Q: What does GGA-PBE give for monoclinic Al3BN4 (Pm)?
A: The average electron effective mass is 0.39 m_0.